Simulation summary

At the SCAN level, ZrSnPtS4Se2 (Cm) (remark: doubtful: it includes the strain energy of another functional's geometry) shows an alloy formation enthalpy from the Cm parent compounds ZrSn₂S₄Se₂ and ZrPt₂S₄Se₂ of 9.020 meV per atom.